{"formula": "bare, unpassivated amorphous InGaZnO4", "case": "N atom (in C10H30N5Ta; bonded to 2 C and Ta; one of 3 alike) of reacted Ta(NMe2)5 (split into C8H24N4Ta (on Ga and O) and C2H6N (on Ga)), coverage 0.86 × 10¹⁴ cm⁻²", "xc": "PBEsol ΔSCF on r2SCAN+rVV10 geometries", "remark": "not checked against measurements; one small patch, and a learned potential made the glass; other products may be lower", "core-level N 1s binding-energy shift relative to N bonded to 2 C and Ta in gaseous Ta(NMe2)5, a mean over 5 such atoms [eV]": 0.87}
{"formula": "α-cristobalite SiO2(101) with 4.9 single silanols per nm²", "case": "loss peak (mostly the O-H stretch of weakly hydrogen-bonded OH bonded to Si; the lower in wavenumber of 2 such) in the infrared difference spectrum (after less before, reacting groups only, field normal to the surface, 20 cm-1 line width) of the step O-H* + SiMe3(NEt2) → O-SiMe2(NEt2)* + CH4, 1.6 nm² cell", "xc": "r2SCAN+rVV10", "remark": "not checked against measurements; the product may have lower forms", "integrated IR intensity of a single line as high as the loss peak, per cell [km/mol]": 34}
{"formula": "monoclinic zirconia", "case": "Co on the Zr site (CoZr), charge -1, spin 2, about C1 symmetry, nucleus: Zr with 7 O at 2.05 to 2.29 Å, 3.82 Å from the atom with the most spin", "xc": "r2SCAN on HSE06 geometries", "remark": "not checked against measurements", "⁹¹Zr quadrupole coupling constant CQ [MHz]": -25.8}
{"formula": "alpha-alumina", "case": "As on the Al site (AsAl), M_tot = 1 μ_B at q = -3, M_tot = 0 μ_B at q = -4, metastable state at q = -4", "xc": "DFT-HSE06", "remark": "one charge is never the lowest (negative U); an unsure charge correction; such barriers missed their lab check, and real ones can be far lower", "classical barrier for electron capture at charge state -3 (configuration-coordinate diagram) [eV]": 0.17, "electron capture barrier from Marcus theory (initial charge state -3) [eV]": 0.16}
{"formula": "molybdenum", "sg": "#229", "case": "Cu randomly substituted for Mo, 12.0 defects per 100 lattice sites", "xc": "DFT-PBEsol", "typical Cu–Cu NN distance [Å]": 2.88, "typical separation of Cu from its nearest Mo neighbour [Å]": 2.67, "typical Mo–Mo NN distance [Å]": 2.63}
{"formula": "hydrogen interstitial close to the amorphous Al2O3/amorphous SiO2 interface", "case": "4.3 Å deep in the amorphous SiO2 measured from interface #2, number of bonds: 1 to O for charge +1 e, 1 to Si for charge -1 e", "xc": "HISS", "remark": "one site in one model; a metastable level in HSE06; its rebonding leaves an atom further out short of a bond; the H stays a proton, with its electrons on the stack's own atoms; its depth differs with its charge; the same calculation in HSE06 missed its lab check", "E(+1/0) − EV, with EV of amorphous Al2O3 [eV]": 5.43}
{"formula": "hydroxylated monoclinic HfO2(-111), with 2.3 terminal OH and 2.3 bridging OH per nm²", "case": "surface O atom (bonded to Hf, and to Si of the adsorbate; accepting an H bond from O; level with the adsorbate-free surface's top heavy atom) beside the adsorbed product of the step O-H* + SiH2(NEt2)2 → O-SiH2(NEt2)* + HNEt2, coverage 0.76 per nm²", "xc": "r2SCAN ΔSCF on r2SCAN+rVV10 geometries", "remark": "its lab check passed, but had no case like this; the product may have lower forms", "O 1s binding energy (referenced to the vacuum level of the adsorbate-free surface, calibrated to one measured line) [eV]": 535.61, "O 1s binding energy shift relative to the substrate peak [eV]": 0.41, "initial-state component of the O 1s binding energy shift with respect to the substrate line [eV]": -0.25, "final-state term of ΔEB(O 1s) relative to the substrate peak [eV]": 0.66}
{"formula": "tungsten carbide", "sg": "#187", "case": "Ti diffusing by the vacancy mechanism, on the W sublattice, in a pair with one W vacancy", "xc": "DFT-r2SCAN", "remark": "not checked against measurements; activation energies built on it missed their lab check", "activation energy for migration within the (001) plane [eV]": 3.92, "Em (3D), upper bound [eV]": 4.21, "highest saddle-point energy for solute jumps, relative to the most stable solute–vacancy pair [eV]": 2.19}
{"formula": "oxygen interstitial close to the amorphous HfO2/amorphous InGa3Zn2O8 interface", "case": "on the a-HfO2 side, 0.7 Å from interface 1, bonds: 2 O at charge +2, 2 Hf and 2 Zn at charge -2", "xc": "TASK", "remark": "one site in one model; a metastable level in HSE06; the glass itself may hold the carrier; includes a wider rearrangement of the stack; the same calculation in HSE06 missed its lab check", "E(-1/-2) − EV, with EV of amorphous InGa3Zn2O8 [eV]": 0.68}
{"formula": "amorphous indium-zinc oxide (1:5 In:Zn)", "case": "O atom (bonded to 2 In and 1 Zn; 3.28 Å from the defect) at interstitial H (charge -1; as H on metal; nearest metals Zn at 1.7 Å, Zn at 1.7 Å, Zn at 2.9 Å, Zn at 3.1 Å and Zn at 3.2 Å)", "xc": "LAK on r2SCAN geometries", "remark": "such values missed their lab check; a learned potential made the glass; usually not the lowest form at this charge", "C_Q(¹⁷O) [MHz]": 4.34}
{"formula": "wurtzite gallium nitride", "case": "interstitial Pt atom (Pt(i)), charge +1, spin 1/2, about C1 symmetry, nucleus: Ga with 4 N at 1.89 to 2.10 Å and 1 Pt at 2.45 Å, 2.45 Å from the atom with the most spin", "xc": "DFT-HSE06", "net spin within the atom's Voronoi cell [electrons]": 0.000, "s-projected spin magnetization within the atom's PAW sphere [electrons]": -0.005, "spin-up minus spin-down p occupation in the atom's PAW sphere [electrons]": -0.011, "Nd↑ − Nd↓ in the atom's PAW sphere [electrons]": 0.012}
{"formula": "molybdenum disilicide", "sg": "#139", "case": "B–vacancy complex (B(i)–V(Mo)), in a hole beside the vacant site", "xc": "LAK + defect scattering theory", "remark": "not checked against measurements; only the initial slope, as a whole at.% may add far less", "direction-averaged residual resistivity per atomic percent in the dilute limit [μΩ cm per at.%]": 596}
{"formula": "amorphous indium-zinc oxide (1:2 In:Zn)", "case": "Zn atom (bonded to 3 O; to 4 O without the defect; 2.47 Å from the defect) at an O vacancy (charge +2; the missing O was bonded to 1 In and 3 Zn; nearest metals Zn at 1.8 Å, In at 2.5 Å, Zn at 2.5 Å, Zn at 2.6 Å and In at 3.3 Å)", "xc": "DFT-r2SCAN", "remark": "such values missed their lab check; a learned potential made the glass; includes a lasting rearrangement of the glass", "⁶⁷Zn NMR quadrupolar coupling parameter C_Q [MHz]": 51.6, "electric-field-gradient (EFG) asymmetry η": 0.52}
{"formula": "near-interfacial B atom occupying one C site in a stack of SiO2 on the polar planes of 4H-SiC", "case": "site bound to 4 Si in 4H-SiC, 1.3 Å from interface 1, where its (0001) silicon face meets SiO2", "xc": "TASK", "remark": "one site in one model; includes a wider rearrangement of the stack; the same calculation in HSE06 missed its lab check", "spacing of the (q/q−1) and (q+1/q) charge transition levels, U_eff = ε(q/q−1) − ε(q+1/q), at q = 0 [eV]": 2.18}
{"formula": "interstitial Ni in amorphous Al2SiO5", "case": "q = +2, ensemble mean over amorphous models, lowest-energy site in each", "xc": "DFT-r2SCAN", "remark": "this method missed its lab check; a learned potential made the glass", "d_min(Ni–X), X = any neighbouring atom [Å]": 1.96}
{"formula": "GeSe in non-crystalline form", "case": "reaction Ge-Ge + NH3 → Ge-NH2 + H-Ge of one molecule with one Ge-Ge bond, at one 2.6 Å bond picked as typical, with the attacked Ge bonded to 3 Se and 1 Ge, and the leaving Ge to 2 Se and 1 Ge at angles of 94° and 103° to the bond, before the molecule comes", "xc": "r2SCAN+rVV10", "remark": "a learned potential made the glass", "partial charge of the attacked germanium from Bader analysis [e]": 0.64, "partial charge (Bader) on the leaving Ge [e]": 0.52}
{"formula": "ordered Mg0.5Zn0.5O", "sg": "#26", "case": "C on the O site (CO), ordered alloy, substitution at a 2a site surrounded by 2 magnesium and 2 zinc atoms, on average 1.98 Å away", "xc": "DFT-HSE06", "dNN(C–O) at q = +2 [Å]": 1.28, "off-centre displacement of the C atom at charge +2 [Å]": 2.39, "dNN(C–Zn) at q = 0 [Å]": 1.98, "off-centre displacement of the C atom at charge 0 [Å]": 0.17, "dNN(C–Zn) at q = -1 [Å]": 1.95, "off-centre displacement of the C atom at charge -1 [Å]": 0.11}
{"formula": "clean β-Si3N4(0001) slab", "case": "C atom (bonded to 3 H and C) of intact adsorbed Pt(MeCp)Me3, coverage 0.67 × 10¹⁴ cm⁻²", "xc": "r2SCAN+rVV10", "remark": "the surface is metastable, as it has a lower form; partly dissociated, with a bond stretched by over 18%; at best metastable, as a reacted form is lower", "carbon–hydrogen bond length [Å]": 1.09, "C-C bond distance [Å]": 1.49, "height z (z = 0 at the top heavy atom of the adsorbate-free surface) [Å]": 5.0}
{"formula": "Si-Si bond scission of Si(OH)3-Si(OH)3 by water in aqueous solution (silicon cluster model)", "case": "in neat water with 3 additional explicit waters, associative route", "xc": "r2SCAN-D4/SMD//B3LYP-D4", "remark": "this method missed its lab check", "G_rel of the reactant complex (RC) at 25 °C, with the infinitely separated reactants set to zero [kJ/mol]": 3.2, "relative Gibbs energy of intermediate 1 (adduct, 25 °C, separated reactants = 0) [kJ/mol]": 73.4, "Gibbs energy change from the separated reactants to transition state 2 (Si–Si bond scission) at 25 °C [kJ/mol]": 105.2, "ΔG(separated reactants → Int2) at 25 °C, with the bond cleaved and a new substituent on the central atom [kJ/mol]": 64.9, "ΔG‡ of TS3 (step with 3 H transfers) with respect to the separated reactants at 25 °C [kJ/mol]": 72.9, "ΔG(separated reactants → product complex) at 25 °C [kJ/mol]": -130.0}
{"formula": "rhombohedral lanthanum aluminate", "case": "Mg–Si complex (MgAl–SiAl), charge 0, atom: Mg with 6 O at 1.99 to 2.06 Å, part of the defect", "xc": "HSE06 ΔSCF on r2SCAN geometries", "remark": "such values missed their lab check, which had only other elements; the frozen core may make Mg's shifts 10 to 20% too large", "ΔEB(Mg 2p) relative to Mg_Al (q = -1) [eV]": 0.27}
{"formula": "ordered Hf0.5Zr0.5O2", "sg": "#7", "case": "La–N complex (LaZr–NO), C1-symmetry defect of charge 0 at a 3-fold coordinated oxygen site, polar orthorhombic structure with alternating (001) layers of hafnium and zirconium", "xc": "DFT-r2SCAN", "N-O bond distance at the defect site [Å]": 1.532, "total spin magnetic moment [μB]": 0}
{"formula": "MoF6 on the (101) face of fluorinated anatase TiO2 with 5.2 terminal F and 5.2 bridging F per nm²", "case": "adsorbed without dissociation, 0.86/nm²", "xc": "r2SCAN+rVV10", "deformation energy of the surface [eV]": 0.00, "deformation energy of the adsorbate [eV]": 0.00, "E_int between the deformed adsorbate and surface [eV]": -0.32, "Ec^nl contribution to E_ads [eV]": -0.22}
{"formula": "Hf2Si2O5N2 in non-crystalline form", "case": "reaction Hf-O + H2 → Hf-H + H-O of one molecule with one Hf-O bond, at one 2.33 Å bond picked as typical, with the attacked Hf bonded to 5 O and 2 N, and the leaving O to 1 Si and 2 Hf at angles of 87° and 108° to the bond, at the transition state", "xc": "r2SCAN+rVV10", "remark": "a learned potential made the glass; the attacked bond doesn't fully break", "imaginary wavenumber ν̃‡ with the spectator glass atoms fixed [1/cm]": 581, "internuclear distance r between the attacked hafnium and the leaving oxygen [Å]": 2.65, "distance between the attacked Hf and the attacking H of the molecule [Å]": 2.00, "H(attacking)–H(transferred) distance [Å]": 1.26, "interatomic distance between the departing O and the migrating H [Å]": 1.08}
{"formula": "amorphous In-Ga-Zn oxide (In:Ga:Zn = 2:3:1)", "case": "O atom (bonded to 3 Ga; 2.59 Å from the defect) at an O vacancy (charge +2; the missing O was bonded to 2 Ga and 1 Zn; nearest metals Ga at 1.7 Å, Ga at 2.3 Å, Zn at 2.5 Å, Ga at 3.4 Å and Zn at 3.7 Å)", "xc": "HSE06 on r2SCAN geometries", "remark": "such values missed their lab check; a learned potential made the glass; includes a lasting rearrangement of the glass", "C_Q(¹⁷O) [MHz]": 6.14}
{"formula": "amorphous In-Ga-Zn oxide (In:Ga:Zn = 1:4:1)", "case": "O atom (bonded to 1 In, 2 Ga and 1 Zn; 2.98 Å from the defect) at an O vacancy holding two H (charge 0; as two H on metals; the missing O was bonded to 1 In, 1 Ga and 1 Zn; nearest metals Zn at 2.1 Å, Ga at 2.2 Å, In at 2.6 Å, Ga at 2.8 Å and Zn at 3.1 Å)", "xc": "HSE06 on r2SCAN geometries", "remark": "such values missed their lab check; a learned potential made the glass", "C_Q(¹⁷O) [MHz]": 2.63}
{"formula": "S-site-doped 2H-MoS2 (P63/mmc) with an atomic ratio Br/(S + Br) of 1% (3.7×10²⁰ cm⁻³)", "case": "layered bulk, q = 0 dopants in a periodic supercell, cell fixed at the host r2SCAN+rVV10 lattice, dopant site m, spin-orbit coupling not included", "xc": "LAK on r2SCAN+rVV10 geometries", "remark": "not checked against measurements; another form is close in energy, and other methods may prefer it", "calculated mean in-gap impurity-band position ⟨EIB⟩ − E_VBM (majority spin) [eV]": 0.66, "calculated bottom of the majority-spin impurity band in the band gap, measured from the valence band maximum [eV]": 0.63, "calculated highest energy of the dopant-induced gap band in the majority spin channel with respect to the VBM [eV]": 0.68, "fractional occupation of the majority-spin impurity band in the band gap [%]": 100, "Br character of the majority-spin in-gap impurity band [%]": 10, "fraction of the majority-spin in-gap impurity band localized on the nearest neighbors of Br [%]": 61}
{"formula": "reaction of SiCl(CH3)3 with CH3SH to form SiCl(CH3)2(SCH3) and CH4 in the gas phase", "xc": "PW6B95-D3(BJ)//ωB97X-D3(BJ)", "remark": "the same calculation in ωB97M-V missed its lab check on activation energies", "ΔH‡(298 K) relative to separated reactants on the singlet surface [kJ/mol]": 203.4}
{"formula": "4H-SiC", "sg": "P63mc", "case": "interstitial Au, 4H polytype, charge +1", "xc": "DFT-r2SCAN", "remark": "its structure depends on the supercell's size", "distance between Au and its nearest C neighbour [Å]": 1.94, "Au–C distance to the 2nd nearest C atom [Å]": 2.05, "distance between Au and its nearest Si neighbour [Å]": 2.13}
{"formula": "additional O atom in a-Zr41Si11N48", "case": "one simulation box, energy maximum along the lowest-barrier percolating route, surrounded by Zr at 2.01, 2.04 and 2.14 Å", "xc": "DFT-r2SCAN", "remark": "a learned potential made the glass", "O Bader charge [e]": -1.35, "estimated oxygen partial volume v_O [Å³]": 8.8, "change in supercell magnetic moment upon O insertion [μB]": 0.87, "displacement of the most displaced host atom (Si) [Å]": 0.57}
{"formula": "a Si vacancy near the interface of Al2O3 on 4H-SiC(0001)", "case": "0.8 Å into the 4H-SiC from interface 1, the Si face, (0001), of 4H-SiC against Al2O3, at a site bonded to 3 C + 1 O", "xc": "DFT-HSE06", "remark": "one site in one model; a metastable level; includes a wider rearrangement of the stack; a broken-symmetry spin state; this method missed its lab check", "E_opt(-1 → -2) above EV of 4H-SiC [eV]": 2.20, "lattice relaxation energy following the vertical -1 → -2 transition [eV]": 0.40, "E_opt(-2 → -1) above EV of 4H-SiC [eV]": 1.36, "lattice relaxation energy following the vertical -2 → -1 transition [eV]": 0.45, "mass-weighted structural difference between the equilibrium geometries in charge states -1 and -2 [amu^½ Å]": 1.2}
{"formula": "wurtzite aluminum nitride", "case": "Hf–Li complex (HfAl–LiAl), charge 0, spin 1/2, about C1 symmetry, nucleus: Al with 4 N at 1.87 to 1.91 Å, 1.91 Å from the atom with the most spin", "xc": "DFT-HSE06", "remark": "the isotropic part lacks core polarization", "isotropic hyperfine parameter a for ²⁷Al [MHz]": -24.2, "axial part b of the aluminum-27 hyperfine interaction (A∥ = A_iso + 2b) [MHz]": 1.33}
{"formula": "AlH(CH3) on Al/Ir-terminated IrAl(110) in the presence of preadsorbed CH2CHCH2 (2.9 × 10¹⁴ cm⁻²)", "case": "slab area 1.02 × 10⁻¹⁴ cm² per cell", "xc": "RPBE//rev-vdW-DF2", "remark": "the same calculation in rev-vdW-DF2 missed its lab check on clean surfaces; a bond is so stretched that an adsorbate may be little more than its pieces", "E_form (ref. Al(s), CH4(g)) [eV]": -1.06, "shift in adsorption energy vs. the clean surface (positive if weaker) [eV]": 0.37}